Calculated properties

## hexagonal Ti2Co3Si in P63/mmc
r2SCAN meta-GGA results
stiffness matrix element C33: 403.4 GPa
stiffness matrix element C44: 60.94 GPa
ν (Hill average): 0.298
polycrystalline longitudinal elastic wave velocity vl: 7.219 km s⁻¹
aggregate shear-wave velocity VS: 3.875 km s⁻¹
elastic Debye temperature θD: 561.9 K

## triclinic C4H9NO2Se in P-1, ε_[010] = -1%, uniaxial
rVV10 results
remark: doubtful
conduction-band effective mass: 2.26 m_e

## Fe6PtPd in C2/m, C2/m order
HSE06 hybrid DFT results
calculated band gap Eg: 0.00 eV

## tetragonal Hf5Co4Ge in P4/mmm
GGA-PBEsol results
remark: doubtful
magnetic moment: 0.15 μ_B/atom

## tetragonal MgHfRh4Zn2 in P4/mmm, ordered, space group P4/mmm, 100% unlike pairs
OFR2 results
electronic density of states near the Fermi level (within about 0.4 eV): 0.394 states/eV per atom

## Nb3B2 in P4/mbm, +1% uniaxial strain along [110]
OFR2 results
electronic density of states near the Fermi level (within about 0.2 eV): 0.268 states/eV per atom

## MnRu2Co in I4/mmm, on the lattice of MnFe2Co
r2SCAN meta-GGA results
magnetic moment: 0.30 μ_B/atom

## orthorhombic BaCaHgP2 in Cmc21
PET-OMat-S (machine-learned potential) results
remark: without LO-TO splitting
top zone-centre optical mode: 249 cm^-1

## orthorhombic Ca2MnO3 in Immm, ε_[010] = +3.6%, uniaxial
GGA-PBEsol results
magnetic moment: 0.00 μ_B/atom

## orthorhombic Ag2Tl in Cmcm
r2SCAN meta-GGA results
mean atomic volume: 20.6 Å³ per atom

## ScGe2SbTe5 in P3m1
evGW@r2SCAN results
calculated band gap Eg: 0.64 eV

## hexagonal xenon in P63/mmc, pressure: 4.5 GPa
HSE06+D3 results
softest optical mode frequency at q = 0 (negative if unstable): 40.09 cm^-1

## PbSn2MgS4 in P2/m
DFT-LDA results
formation energy per atom: -0.89 eV/atom

## BaSrTi2Sn4O12 in I4mm, -1% biaxial strain in the (001) plane
GGA-PBEsol results
length of lattice vector a: 5.574 angstrom
c-axis lattice parameter: 16.88 angstrom
crystal density: 6.256 g/cc
mean nearest-neighbour distance: 2.071 angstrom
d_min(Ba–first shell): 2.676 angstrom
longest center-to-vertex distance in the Ba coordination polyhedron: 3.022 angstrom

## Pb4MgSeTe4 in I4/mmm, on the lattice of Pb4CdSeTe4
B3LYP results
calculated smallest valence-to-conduction band gap at the same k-point: 1.917 eV
median ħω of optical transitions: 3.224 eV

## hexagonal U2NiZnSn2 in P-6m2
AM05 results
magnetic moment: 0.76 μ_B/atom

## monoclinic NaAlSiO4 in C2
SevenNet-l3i5 (machine-learned potential) results
bulk modulus B: 53 GPa
measured: NaAlSiO4 (calcium ferrite type, Pnma): bulk modulus 220 GPa (K' = 4.1, compression to 40 GPa)

## tetragonal ordered Cs0.5Rb0.5ZnBi in P4mm
PET-MAD-S 1.6 (machine-learned potential) results
stiffness matrix element C44: 5.29 GPa
ν (Hill average): 0.254
polycrystalline longitudinal elastic wave velocity vl: 2.062 km s⁻¹
aggregate shear-wave velocity VS: 1.183 km s⁻¹
elastic Debye temperature θD: 119.8 K

## ScRhIn5 in P4/mmm
HSEsol results
electronic density of states near the Fermi level (within about 0.2 eV): 0.246 states/eV per atom

## SrSiF in R-3m
GGA-PBEsol results
aggregate shear-wave velocity VS: 3.240 km s⁻¹
elastic Debye temperature θD: 396.2 K

## C8H8I4 in P21/c
r2SCAN+D3(BJ) results
mean atomic volume: 15.3 Å³ per atom

## WMn2Al in P4/mmm
MACE-MPA-0 (machine-learned potential) results
formation energy per atom: -0.20 eV/atom

## tetragonal Cs3Ag2I in P4/mmm
GGA-PBEsol results
mean atomic volume: 42.7 Å³ per atom

## Fe2Co3Pt in P-3m1
EAM (force field) results
mean atomic volume: 11.4 Å³ per atom